| crystal | space group | system | functional | near-Fermi-level density of states (DOS, window half-width ≈ 0.2 eV) [states/eV per atom] |
|---|---|---|---|---|
| Zr2WSi2 | P4/mbm, no. 127 | (100) surface, film 13.3 angstroms in thickness | PBEsol | 0.701 |